First-principles data

La5IrAu2 (Pbam), (100) surface by r2SCAN+rVV10 → surface energy γ 0.8 J/m²
orthorhombic Cd4SeS3 (Pmn21), (210)-oriented surface by r2SCAN+rVV10 → surface energy γ 0.5 J/m²
orthorhombic Zr3SiN (Cmcm) by r²SCAN → incompressibility 170 GPa
cubic Ca3AlO (Pm-3m), (110)-oriented surface by r²SCAN → work function φ 2.5 eV
D022 TaPd3 (I4/mmm), (112) surface by LDA → surface energy γ 2.3 J/m²
inverse spinel MgGa2O4 (Imma) by HSE06 → ΔEf -2.2 eV/atom
Er2CuAl (P4/mmm), (111) surface by r2SCAN+rVV10 → surface energy γ 1.6 J/m²
Mg7Cd (P-6m2) by r²SCAN → area fraction of {0001} facets in the Wulff shape 22.7 %
orthorhombic LaIrCu (Imma) by r²SCAN → root-mean-square Fermi speed ⟨v_F²⟩^(1/2) 4.15 10⁵ m/s, ωp,a 3.46 eV, plasma frequency along the b axis 3.05 eV, plasma frequency along the c axis 3.23 eV
tetragonal Hf3OsCu2 (P4/mmm), (110)-oriented surface by r²SCAN → surface energy γ 1.9 J/m²
famatinite Cu3SbS4 (I-42m), (102) surface by r²SCAN → work function φ 5.4 eV
HfSbTe (Immm) by r2SCAN+rVV10 → incompressibility 85 GPa